Computed values

* Ni4Au2CuAg2 [C2/m, no. 12]: MACE-MPA-0 (machine-learned potential) B0 127 GPa